Calculated properties

Ba2NiGa (Amm2) by r²SCAN+rVV10, with independent particles → film's extinction coefficient k at 193 nm 1.26, film's refractive index n at 193 nm 1.00
ordered NaIn0.5Al0.5Te2 (I-4) by DFT (r2SCAN) → magnetic moment 0.00 μB/atom
Gd2ZrO5 (C2/c) by r²SCAN, with HSE06's ε∞ → static dielectric constant 28.9
HfSnO4 (Cmmm) by r²SCANh → calculated least direct gap 4.01 eV, calculated band gap with spin-orbit coupling 4.02 eV, density 8.15 g/cm³, energy above competing phases 27 meV/atom
Bi3VO7 (P-1) by DD-RSH-CAM with spin-orbit coupling → calculated excess of the least direct gap over the band gap by DD-RSH-CAM 0.04 eV
Tl3Ca4O9 (C2/m) by DFT (r2SCAN) → largest atomic moment 0.15 μB, magnetisation 0.05 T, size of the spin polarisation at Fermi level 92 %, lead of parallel spins over the best other order 7 meV per magnetic atom
inverse spinel zinc orthostannate (Imma) by Boltzmann equation in the hybrid HSE06 → share of the lattice thermal conductivity that is tunnelling between modes at 300 K by the Boltzmann equation in HSE06 3.54 %, ratio of the best direction's lattice thermal conductivity to the worst's at 300 K by the Boltzmann equation in HSE06 1.33, lattice thermal conductivity in its worst direction at 300 K by the Boltzmann equation in HSE06 10.83 W/(m K), mean width of the phonons, as a share of their frequency, at 300 K by the Boltzmann equation in HSE06 2.26 %, mean lattice thermal conductivity in HSE06 at 300 K 12.1 W/(m K)
Fe6Ga2C (P4/mmm) by r²SCAN, from the optical spectrum → plasma energy of the free electrons 2.72 eV
GeIBr (P-3m1) by r²SCAN, without spin-orbit coupling → electron effective mass 0.38 m_e
BaSr2Au2 (P21/m) by DFT (r2SCAN) → magnetic moment 0.00 μB/atom
alpha-Zr (P63/mmc), (11-20) surface by DFT (r2SCAN) → work function 3.07 eV [observed: Zr (P63/mmc): work function = 4.1 eV (thermionic emission)]
ordered LaTe0.75S0.25 (R-3m) by r²SCAN+rVV10 → volume 31.5 Å³/atom
Ti2NbSn (Cmcm), wavelength: 633, thickness: 10 by PBEsol, from the optical spectrum → plasma energy of the free electrons 2.93 eV
LiBeP (P4/nmm) by DFT (r2SCAN) → electron-phonon coupling λ with 0.1 holes per atom in r2SCAN 0.44, logarithmic mean energy of the phonons that couple with 0.1 holes per atom in r2SCAN 34.0 meV, superconducting temperature by anisotropic theory with 0.1 holes per atom in r2SCAN 2.3 K, superconducting temperature with 0.1 holes per atom in r2SCAN 2.3 K
In6Ti2O13 (R-3), (21-34) surface by DFT (r2SCAN) → surface energy 0.97 J/m2
tetragonal Cu3AsS4 by DFT (r2SCAN) → density 4.51 g/cm³, energy above competing phases 22 meV/atom, cohesive energy 3.57 eV/atom, states at Fermi level 0.04 per eV per atom [observed: density = 4.4 g/cm³ (luzonite, specific gravity of mineral)]
Ho4CdS7 (Cm) by DFT (r2SCAN) → volume 22.2 Å³/atom
DyPtSi (Pnma) by DFT (r2SCAN) → plasma energy in r2SCAN 4.17 eV, resistivity at 300 K of a square wire 8 nm wide in r2SCAN 34.4 μΩ cm, phonon-limited resistivity at 77 K by Ziman's formula in r2SCAN 6.28 μΩ cm, Drude lifetime of the electrons at 300 K in r2SCAN 8.2 fs, rise of the phonon-limited resistivity with temperature at 300 K 0.357 % per K, ratio of the highest to the lowest resistivity by direction in r2SCAN 2.20
ordered Ba0.5Sr0.5TiO3 (P4mm), (110) surface by DFT (r2SCAN) (remark: may be polar) → surface energy 3.62 J/m2
CuMg2InSe4 (Cm) by r²SCAN+rVV10 → lattice thermal conductivity along a at 300 K by the Boltzmann equation in r2SCAN 4.03 W/(m K), lattice thermal conductivity along b at 300 K by the Boltzmann equation in r2SCAN 4.60 W/(m K), lattice thermal conductivity along c at 300 K by the Boltzmann equation in r2SCAN 3.55 W/(m K), free path beyond which half of the heat is carried at 300 K by the Boltzmann equation in r2SCAN 61.3 nm, mean lattice thermal conductivity with one isotope of each element at 300 K by the Boltzmann equation in r2SCAN 4.11 W/(m K), share of the heat-carrying phonons' scattering that is by four-phonon collisions in r2SCAN with dispersion forces at 300 K 16.6 %
BaGe3O4 (P-62c) by Boltzmann equation in r²SCAN → share of the lattice thermal conductivity that is tunnelling between modes at 300 K by the Boltzmann equation in r2SCAN 4.18 %, ratio of the best direction's lattice thermal conductivity to the worst's at 300 K by the Boltzmann equation in r2SCAN 4.61, lattice thermal conductivity in r2SCAN at 300 K in the worst direction 2.82 W/(m K), mean width of the phonons, as a share of their frequency, at 300 K by the Boltzmann equation in r2SCAN 2.43 %, mean lattice thermal conductivity at 300 K by the Boltzmann equation in r2SCAN 6.21 W/(m K)
alpha-molybdenum disilicide by DFT (r2SCAN) → resistivity at 300 K 14.6 μΩ cm [observed: resistivity = 21.5 μΩ cm (C11b, 298 K)]
Ca4TeSe3 (R3m) by r²SCAN+rVV10 → lattice thermal conductivity along a at 300 K by the Boltzmann equation in r2SCAN 2.95 W/(m K), lattice thermal conductivity along b at 300 K by the Boltzmann equation in r2SCAN 2.95 W/(m K), lattice thermal conductivity along c at 300 K by the Boltzmann equation in r2SCAN 1.26 W/(m K), free path beyond which half of the heat is carried at 300 K by the Boltzmann equation in r2SCAN 11.4 nm, mean lattice thermal conductivity with one isotope of each element at 300 K by the Boltzmann equation in r2SCAN 2.42 W/(m K), share of the heat-carrying phonons' scattering that is by four-phonon collisions at 300 K by the Boltzmann equation in r2SCAN 12.2 %
orthorhombic ferric molybdate by r²SCAN+U → largest atomic moment 4.03 μB, magnetisation 0.00 T, lead of parallel spins over the best other order -7 meV per magnetic atom [observed: Fe2Mo3O12 (monoclinic, P21/c): ordered moment = 4.34 μB (for Fe, 2 K, average over the Fe sites, powder neutron diffraction)]